Calculated properties

A F-on-Se antisite (F_Se) in Ag1 Ba1 F1 Se1 (space group P4/nmm) was studied in r2SCAN with HSE06 band edges (remark: further charges may be stable), where its (+/-) CTL above the VBM equals 1.18 eV and its (+/-) CTL below the CBM equals 1.09 eV.
Within r2SCAN with HSE06 band edges, Pm on Mg's site in α-Mg2V2O7 (space group P21/c) (site 4e at 0.31 0.11 0.18) (remark: further charges may be stable; 4f levels left out) is found to have a (+/0) CTL above the VBM of 3.71 eV and a (+/0) CTL below the CBM of 1.08 eV.
Within r2SCAN with HSE06 band edges, the Mg self-interstitial (Mg_i) in C1 Mg1 N2 (space group P63/mmc) is found to have a (2+/+) CTL above the VBM of 2.06 eV and a (2+/+) CTL below the CBM of 2.91 eV.
Within r2SCAN with HSE06 band edges, H in an interstitial position (H_i) in orthorhombic AgInS2 is found to have a (+/0) CTL above the VBM of 1.58 eV and a (+/0) CTL below the CBM of 0.02 eV.
Within HSE06, a Ga-on-N antisite (Ga_N) in Ga1 Mg2 N4 P1 (space group Pmn21) (site 4b at 0.22 0.81 0.09) (remark: further charges may be stable) is found to have a (4+/3+) CTL above the VBM of 0.35 eV, a (4+/3+) CTL below the CBM of 3.70 eV, a (3+/2+) CTL above the VBM of 0.86 eV, a (3+/2+) CTL below the CBM of 3.19 eV, a (2+/+) CTL above the VBM of 1.47 eV and a (2+/+) CTL below the CBM of 2.58 eV.
O vacancy in TeO3 (space group R-3c) was studied in HSE06, where its (2+/+) CTL above the VBM equals 1.90 eV, its (2+/+) CTL below the CBM equals 1.03 eV, its (+/0) CTL above the VBM equals 2.12 eV, its (+/0) CTL below the CBM equals 0.81 eV, its (0/-) CTL above the VBM equals 2.36 eV and its (0/-) CTL below the CBM equals 0.57 eV.
Se vacancy in β-GaSe (space group P63/mmc) was studied in r2SCAN+rVV10 with HSE06 band edges, where its (0/-) CTL above the VBM equals 1.08 eV, its (0/-) CTL below the CBM equals 0.80 eV, its (-/2-) CTL above the VBM equals 1.47 eV and its (-/2-) CTL below the CBM equals 0.41 eV.
The Si-vacancy pair (Si_Ga–V_In) in Ga1 In1 O4 Zn1 (space group P2/m) (an ordered alloy) was studied in PBE0 (remark: Si_Ga–v_In(+1) can rearrange into a lower defect; the host may rearrange around Si_Ga–v_In(+1); Si_Ga–v_In can rearrange into a lower defect), where its (+/-) CTL above the VBM equals 1.53 eV.
Within HSE06, a Zr dopant on an Y site (Zr_Y) in N3 W1 Y1 (space group P21/m) is found to have a (+/0) CTL above the VBM of 2.36 eV and a (+/0) CTL below the CBM of 0.03 eV.
Fe on Zn's site in zinc-blende ZnSe (space group F-43m) was studied in HSE06, where its (+/0) CTL above the VBM equals 0.33 eV and its (+/0) CTL below the CBM equals 2.09 eV. Experimentally, ZnSe (F-43m) has a defect level above the valence band of 1.25 eV (for Fe, donor (0/+), substitutional on cation site).
Within r2SCAN+rVV10 with HSE06 band edges, a S dopant on an O site (S_O) in α-MoO3 (space group Pnma) (site 4c at 0.23 0.25 0.03) (remark: further charges may be stable) is found to have a (4+/2+) CTL above the VBM of 1.74 eV, a (4+/2+) CTL below the CBM of 1.53 eV, a (2+/0) CTL above the VBM of 1.91 eV and a (2+/0) CTL below the CBM of 1.36 eV.
The vacancy-H pair (V_Mo–H_i) in 2H-MoS2 (space group P63/mmc) was studied in r2SCAN, where its (0/-) CTL above the VBM equals 0.11 eV and its (-/2-) CTL above the VBM equals 0.60 eV.